Calculated properties

## β-Si3N4(10-10), initially bare, with 2 N replaced by 3 O at 0.8 per nm², recoil ejection of Si from the surface, single MD trajectory, 22.26 eV outward normal recoil of Si (3 Si-N, 1 Si-O surface bonds, depth 2.20 Å below the top atom), cell area 1.32 nm², 0 K
r2SCAN molecular dynamics results
outward normal displacement of Si at t = 4.44 fs: 0.54 Å
outward normal displacement of Si at t = 9.16 fs: 1.07 Å
outward normal displacement of Si at t = 13.32 fs: 1.52 Å
outward normal displacement of Si at t = 18.73 fs: 2.06 Å
outward normal displacement of Si at t = 23.74 fs: 2.50 Å
outward normal displacement of Si at t = 30.65 fs: 3.03 Å

## bixbyite indium oxide (Ia-3), fluorine–zirconium defect pair (F_i–Zr_In), charge +1, spin 1/2, on the In site with 6 O at a mean 2.19 Å, about C1 symmetry, nucleus: In with 6 O at 2.11 to 2.33 Å, 2.33 Å from the atom with the most spin
HSE06 results
remark: a lower, rearranged state exists; the isotropic part lacks core polarization
principal ¹¹⁵In hyperfine coupling constant of smallest magnitude: -37.3 MHz
intermediate-magnitude principal value of the ¹¹⁵In hyperfine tensor: -37.3 MHz
largest-magnitude principal value of the ¹¹⁵In hyperfine tensor: -41.3 MHz

## Ta2N (P-31m), Bi migration by the vacancy mechanism, on Ta's site, paired with a vacancy of Ta, rich limits set by the pure elements or spontaneous vacancies, ignoring other compounds
r2SCAN results
remark: this method missed its lab check; diffusion in real samples may be far faster
diffusion activation energy at the equilibrium vacancy concentration under Ta-rich conditions: 5.32 eV
diffusion activation energy at the equilibrium vacancy concentration under N-rich conditions: 3.78 eV

## alpha-alumina, iridium dopant on an aluminum site (Ir_Al), charge +1, spin 1/2, about C3 symmetry, nucleus: Al with 6 O at 1.84 to 1.99 Å, 3.57 Å from the atom with the most spin, mean of 3 alike
PBEsol on HSE06 geometries results
²⁷Al nuclear quadrupole coupling constant (NQCC): 2.62 MHz
N↑ − N↓ in the atom's Voronoi cell: 0.002 electrons

## chlorinated monoclinic HfO2(-111), with 2.3 terminal Cl and 6.9 bridging Cl per nm², one impact of a neutral 25 eV Ar atom, incident along the normal, aimed at a point 0.1 Å from the highest Hf atom, on a line that passes 0.10 Å from Hf at the top and 1.27 Å from O 1.5 Å below the top, slab at 0 K
r2SCAN molecular dynamics results
remark: the total energy wasn't well conserved; one trajectory, not a mean
residual kinetic energy of the retained atoms when the run ends at 546 fs: 5.04 eV
net potential energy gained by the end of the 546 fs simulation: 4.84 eV
energy dissipated by the damping representing the surrounding solid by the end of the 546 fs run: 6.53 eV

## gaseous IrMeCl3, name: trichloro(methyl)iridium
binary-encounter-Bethe (BEB) theory on G0W0 levels//ωB97X-D3(BJ) results
remark: not checked against measurements
total electron-impact ionization cross section Q_ion(70 eV): 19.8 Å²
total electron-impact ionization cross section Q_ion(100 eV): 19.0 Å²
total electron-impact ionization cross section Q_ion(200 eV): 14.9 Å²
total electron-impact ionization cross section Q_ion(500 eV): 8.64 Å²
total electron-impact ionization cross section Q_ion(1000 eV): 5.21 Å²

## 0.25 ML O(fcc)/Ir(111)-(2×2), Cl atom (bonded to In, and to Ir of the surface; one of 2 alike) of intact adsorbed InCl3, surface coverage 0.98 nm⁻²
r2SCAN on r2SCAN+rVV10 geometries results
remark: partly dissociated, with a bond stretched by over 18%
ground-state q_Bader(Cl): -0.45 e
Q_Bader of Cl (final state, incl. core-hole charge): 0.03 e
change in adsorbate Bader electron population from the ground state to the core-hole state (overestimates electron transfer): 0.63

## amorphous LaAlO3, one Kr atom, at one cell's bottleneck, centred 1.93 Å from the nearest atom of the undisturbed glass, closest contact Kr to O 2.66 Å
PBE0-D3(BJ) on r2SCAN+rVV10 geometries results
remark: not checked against measurements; a learned potential made the glass; bonds of the glass change
permeation barrier (highest point on the lowest-barrier path through the glass, relative to the free gas): 3.17 eV
diffusion activation energy ED (maximum along the most favourable pathway through the glass, measured from the most stable site): 2.00 eV

## 4H-silicon carbide (P6_3mc), pair made of a vanadium dopant on a silicon site and a gallium dopant on a silicon site, 4H polytype, charge -1, spin 1/2, on the hexagonal site of Si and the quasi-cubic site of Si, about Cs symmetry, nucleus: Si with 4 C at 1.86 to 1.89 Å, 3.1 Å from the atom with the most spin, mean of 4 alike
HSE06 results
remark: the isotropic part lacks core polarization
weakest principal silicon-29 hyperfine coupling: -24.5 MHz
intermediate-magnitude principal value of the ²⁹Si hyperfine tensor: -24.9 MHz
²⁹Si principal hyperfine coupling constant of largest magnitude: -29.4 MHz

## vitreous SnO2, reaction Sn-O + H2O → Sn-OH + H-O of one molecule with one Sn-O bond, representative scissile bond of 2.22 Å, attacked Sn center 7-fold coordinated by O, departing O 3-fold by Sn, angled 113° and 139° from that bond
transition-state theory on r2SCAN+rVV10 results
remark: not checked against measurements; a learned potential made the glass; other bonds change too; the attacked bond doesn't fully break; no tunnelling or back reaction
log10 of the attempt frequency in s⁻¹ at 25 °C, including the zero-point energy factor: 12.9
log10 of the attempt frequency in s⁻¹ at 400 °C, including the zero-point energy factor: 13.2
log10 of the attempt frequency in s⁻¹ at 900 °C, including the zero-point energy factor: 13.4

## Sn-doped Σ9 (221)[1-10] symmetric tilt grain boundary of fcc Rh, one segregated atom for every 0.87 nm² of boundary
PBEsol results
remark: only its sign in r2SCAN was checked against measurements
change in ideal work of separation per segregant atom, Rice-Wang thermodynamic model, segregant at its most favourable site on either fracture surface (negative if embrittling): -1.60 eV

## pristine Ta(110), ordered monolayer of the thiol C6H6S (R-SH → RS* + ½ H2, R = phenyl)
BEEF-vdW on rev-vdW-DF2 geometries results
remark: not checked against measurements; a small difference, which magnifies errors; at one density or more, a ring has leant over, and binds through its carbons; at one density or more, a packing with broken molecules is lower, so the layer may not last
differential reaction energy per molecule from 3.72 to 4.35 molecules/nm² (negative = favorable): -2.8 eV

## atomic phosphorus (one atom) on freestanding 1L 1H-WS2 with one vacancy in the top S sublayer
r2SCAN+rVV10 results
remark: r2SCAN+rVV10 missed the one such barrier measured; bonds of the sheet break open; new bonds form within the sheet; a lower path may be missing; the atom probably desorbs more easily than it passes
activation energy for crossing the sheet downward from its landing site: 6.74 eV
permeation barrier from below, referenced to the landing site: 2.87 eV

## [Y(C2H4NO2)(OH)(H2O)5]⁺(aq), dodecahedral, singlet, ligand bound by 1 amine N and 1 carboxyl O; ligand, in any protonation state: glycinate
ωB97M-V/SMD//B3LYP-D4 with 12 explicit outer waters results
total IAO charge of the explicit outer hydration shell: 0.21 e

## a-In–Ga–Zn–O with cation ratio In:Ga:Zn = 10:1:1, Zn atom (bonded to 4 O; 2.88 Å from the defect) at interstitial H (charge -1; as H on metal; nearest metals In at 1.8 Å, In at 2.8 Å, Zn at 2.9 Å, Ga at 3.2 Å and In at 3.2 Å)
HSE06 on r2SCAN geometries results
remark: such values missed their lab check; a learned potential made the glass; usually not the lowest form at this charge; includes a lasting rearrangement of the glass
C_Q (e²qQ/h) of ⁶⁷Zn: -28.3 MHz

## diamond cubic Si (Fd-3m), As on Si's site next to interstitial Si, net spin 1 μB at charge 0 and 0 μB at charge -1
r2SCAN results
remark: it has rearranged away from the named sites; one vibration describes it poorly; such values missed their lab check
Huang–Rhys factor on the q = 0 potential energy surface, starting from the q = -1 structure: 11
ħω_eff, charge state q = 0, along the 0/-1 configuration coordinate: 10 meV
Huang–Rhys factor on the q = -1 potential energy surface, starting from the q = 0 structure: 11
ħω_eff, charge state q = -1, along the 0/-1 configuration coordinate: 10 meV

## tetragonal P42/nmc Hf0.5Zr0.5O2 with Al and Mo substituting 12.5% and 6.25% of the cations, respectively, zero external stress, random alloy modelled by one Hf13Zr13Al4Mo2O64 SQS
PBEsol results
remark: the same calculation in r2SCAN+rVV10 missed its lab check; the tetragonal cell is distorted, and is tetragonal only on average
average low-frequency dielectric constant at constant strain: 31.2
ε_min^S (static, smallest principal value): 19.8
middle principal static relative permittivity at fixed strain: 32.5
largest eigenvalue of the static dielectric tensor at fixed strain: 41.2

## zinc-blende gallium arsenide (F-43m), phosphorus dopant on a gallium site (P_Ga), charge +2, Td symmetry, local vibrational mode: the only one, 3-fold degenerate
PBEsol at r2SCAN's lattice results
harmonic frequency calculated in the 64-atom host supercell with one k-point: 331 1/cm

## beryllium telluride (F-43m), stretched along [100], otherwise unconstrained
r2SCAN results
remark: past the first instability in r2SCAN
transverse strain along [010] at 45% tensile strain: -3.1 %
transverse strain along [010] at 47.5% tensile strain: -3.2 %
transverse strain along [010] at 50% tensile strain: -3.2 %
transverse strain along [010] at 52.5% tensile strain: -3.7 %

## cubic yttrium oxide, vacancy–magnesium defect pair (Vac_Y–Mg_Y), in the energetically most favorable arrangement on its migration route
r2SCAN results
remark: the pair may not be bound; a rival form or path lies close; not checked against measurements
minimum principal component of the elastic dipole tensor, charge state -4, Fermi level at the valence band maximum (positive for expansion): 5.1 eV
middle eigenvalue of the elastic dipole tensor, charge state -4, EF at the valence band maximum (positive for lattice expansion): 6.8 eV
maximum eigenvalue of the elastic dipole tensor Pij for q = -4 and EF = E_VBM (positive = expansive): 15.7 eV

## Cu2O (Pn-3m), Nb on Cu's site
r2SCAN with HSE06 band edges results
remark: a further charge may be stable
highest stable charge q: 0.00 e

## rhombohedral bismuth selenide, cobalt interstitial (Co_i)
DD-RSH-CAM results
remark: this charge state isn't settled
nearest-neighbour Co–Se distance, charge state +2: 2.40 Å

## P_Si associated with H near the interface between SiO2 and Si(001), model 3, in the silicon, 7.7 Å away from interface 1
HSE06 results
remark: one site in one model
net spin moment of the cell at charge +1: 1 Bohr magnetons
peak single-atom spin from Hirshfeld population analysis, on P, in the +1 charge state: 0.27 Bohr magnetons

## IGZO (P2/m), vacancy–aluminum defect pair (Vac_In–Al_Zn), ordered-cation cell, In site, coordination number 6 (O), d_avg = 2.19 Å, M = 2 μB (q = 0), M = 1 μB (q = -1)
HSE06 results
remark: one charge is never the lowest (negative U); the same atoms are lower as another defect; the spin is unsure
mass-weighted lattice relaxation ΔQ between the 0 and -1 charge states: 3.44 amu^½ Å
largest shift in atomic position between the relaxed 0 and -1 charge states: 0.21 Å